Simulation summary

| Formula | System | Functional | Remark | Result |
|---|---|---|---|---|
| the reaction H2* → 2 H* on Ru(10-15) precovered with 11.8 O per nm² | 1.35 nm² cell | harmonic transition-state theory on r2SCAN+rVV10//rev-vdW-DF2 | the same calculation in rev-vdW-DF2 missed its lab check on clean surfaces' barriers; the search may have missed a lower arrangement of the layer; no saddle, and the path may rise further | base-10 logarithm of the forward reaction rate constant in s⁻¹ at 200 °C 10.7; base-10 logarithm of the forward reaction rate constant in s⁻¹ at 300 °C 11.1; base-10 logarithm of the forward reaction rate constant in s⁻¹ at 400 °C 11.3; log10 of the reverse rate coefficient in s⁻¹ per surface site at 300 °C, for unit coverages of the reacting species 13.1; log10 of the unblocked reaction probability per gas-surface encounter at 300 °C (no blocking by the layer) -0.1 |
| CH₂CHC(O)CHCCC* + O* → CH₂CC(O)CHCCC* + OH* step on the (211) surface of Ir | - | harmonic transition-state theory on r2SCAN+rVV10//rev-vdW-DF2 | the same calculation in rev-vdW-DF2 missed its lab check on barriers; the barrier may be far too high, as the path may not begin at the reactant's lowest pose | log10 of the forward rate coefficient in s⁻¹ per surface site at 200 °C, for unit coverages of the reactants -10.4; log10 of the forward rate coefficient in s⁻¹ per surface site at 300 °C, for unit coverages of the reactants -6.1; log10 of the forward rate coefficient in s⁻¹ per surface site at 400 °C, for unit coverages of the reactants -3.1; log10 of the reverse rate coefficient in s⁻¹ per surface site at 300 °C, for unit coverages of the reacting species -3.2 |
| decomposition of surface-bound CH₃CH to surface-bound CH₂CH and hydrogen adatom on W(110) | - | harmonic transition-state theory on r2SCAN+rVV10//rev-vdW-DF2 | the same calculation in rev-vdW-DF2 missed its lab check on barriers | base-10 logarithm of the forward reaction rate constant in s⁻¹ at 200 °C 12.0; base-10 logarithm of the forward reaction rate constant in s⁻¹ at 300 °C 12.2; base-10 logarithm of the forward reaction rate constant in s⁻¹ at 400 °C 12.3; log10 of the reverse rate coefficient in s⁻¹ per surface site at 300 °C, for unit coverages of the reacting species 2.9 |
| the reaction MoCp(CO)2(NO)* + O* → Mo(CO)2(NO)* + cyclo[CH(O)CHCHCHCH]* on Mo(110) | - | harmonic transition-state theory on optB88-vdW//rev-vdW-DF2 | the same calculation in rev-vdW-DF2 missed its lab check on barriers; the path may rise further; only an estimate, as no saddle converged | log10 of the forward rate coefficient in s⁻¹ per surface site at 200 °C, for unit coverages of the reactants -38.2; log10 of the forward rate coefficient in s⁻¹ per surface site at 300 °C, for unit coverages of the reactants -29.0; log10 of the forward rate coefficient in s⁻¹ per surface site at 400 °C, for unit coverages of the reactants -22.6; log10 of the reverse rate coefficient in s⁻¹ per surface site at 300 °C, for unit coverages of the reacting species -12.4 |
| CHCHCHCHCCCHCH* → CHCHCCCHCH* + C₂H₂* over the Si-terminated (011) facet of IrSi (b < a < c) | - | harmonic transition-state theory on optB88-vdW//rev-vdW-DF2 | the same calculation in rev-vdW-DF2 missed its lab check on barriers | base-10 logarithm of the forward reaction rate constant in s⁻¹ at 200 °C 0.1; base-10 logarithm of the forward reaction rate constant in s⁻¹ at 300 °C 2.4; base-10 logarithm of the forward reaction rate constant in s⁻¹ at 400 °C 4.1; log10 of the reverse rate coefficient in s⁻¹ per surface site at 300 °C, for unit coverages of the reacting species 0.7 |
| decomposition of surface-bound BHCl₂ to surface-bound BHCl and chlorine adatom on Rh(111) | - | harmonic transition-state theory on rev-vdW-DF2 | this method missed its lab check on barriers; further bonds break past the saddle | base-10 logarithm of the forward reaction rate constant in s⁻¹ at 200 °C 11.8; base-10 logarithm of the forward reaction rate constant in s⁻¹ at 300 °C 12.0; base-10 logarithm of the forward reaction rate constant in s⁻¹ at 400 °C 12.1; log10 of the reverse rate coefficient in s⁻¹ per surface site at 300 °C, for unit coverages of the reacting species 9.8; base-10 logarithm of the reactive sticking coefficient at 300 °C 0.0 |
| the reaction SiH2Br* → SiH2* + Br* on Si-terminated Mo3Si(110) | - | harmonic transition-state theory on optB88-vdW//rev-vdW-DF2 | the same calculation in rev-vdW-DF2 missed its lab check on barriers | base-10 logarithm of the forward reaction rate constant in s⁻¹ at 200 °C 11.8; base-10 logarithm of the forward reaction rate constant in s⁻¹ at 300 °C 11.9; base-10 logarithm of the forward reaction rate constant in s⁻¹ at 400 °C 12.0; log10 of the reverse rate coefficient in s⁻¹ per surface site at 300 °C, for unit coverages of the reacting species 10.3 |
| Mo(NH)I(ad) → MoNI(ad) + H(ad) on β-Mo₂N(001) (Mo/N-terminated) | - | harmonic transition-state theory on optB88-vdW//rev-vdW-DF2 | the same calculation in rev-vdW-DF2 missed its lab check on barriers; the program warned about an electronic state | base-10 logarithm of the forward reaction rate constant in s⁻¹ at 200 °C 2.8; base-10 logarithm of the forward reaction rate constant in s⁻¹ at 300 °C 4.5; base-10 logarithm of the forward reaction rate constant in s⁻¹ at 400 °C 5.8; log10 of the reverse rate coefficient in s⁻¹ per surface site at 300 °C, for unit coverages of the reacting species 3.3 |
| transfer of one Cl atom from adsorbed SiClN(C(CH₃)(NCH(CH₃)₂))(CH(CH₃)₂) to the Ni-terminated δ-Ni₂Si(100) surface (cell axes b < a < c) to leave adsorbed SiN(C(CH₃)(NCH(CH₃)₂))(CH(CH₃)₂) | - | harmonic transition-state theory on rev-vdW-DF2 | this method missed its lab check on barriers | base-10 logarithm of the forward reaction rate constant in s⁻¹ at 200 °C 9.6; base-10 logarithm of the forward reaction rate constant in s⁻¹ at 300 °C 10.1; base-10 logarithm of the forward reaction rate constant in s⁻¹ at 400 °C 10.5 |
| formation of CH₄* and Pt* from Pt(CH₃)* and H* on the Si-terminated (011) surface of PtSi (lattice constants b < a < c) | - | harmonic transition-state theory on optB88-vdW//rev-vdW-DF2 | the same calculation in rev-vdW-DF2 missed its lab check on barriers; the saddle is only one stage's, and another may be higher; DFT didn't follow the whole path | log10 of the forward rate coefficient in s⁻¹ per surface site at 200 °C, for unit coverages of the reactants 3.9; log10 of the forward rate coefficient in s⁻¹ per surface site at 300 °C, for unit coverages of the reactants 5.6; log10 of the forward rate coefficient in s⁻¹ per surface site at 400 °C, for unit coverages of the reactants 6.8; log10 of the reverse rate coefficient in s⁻¹ per surface site at 300 °C, for unit coverages of the reacting species 8.8 |
| MoI₂* → MoI* + I* on the Si-terminated tetragonal MoSi₂(112) surface | - | harmonic transition-state theory on optB88-vdW//rev-vdW-DF2 | the same calculation in rev-vdW-DF2 missed its lab check on barriers | base-10 logarithm of the forward reaction rate constant in s⁻¹ at 200 °C 8.7; base-10 logarithm of the forward reaction rate constant in s⁻¹ at 300 °C 9.3; base-10 logarithm of the forward reaction rate constant in s⁻¹ at 400 °C 9.8; log10 of the reverse rate coefficient in s⁻¹ per surface site at 300 °C, for unit coverages of the reacting species 10.1 |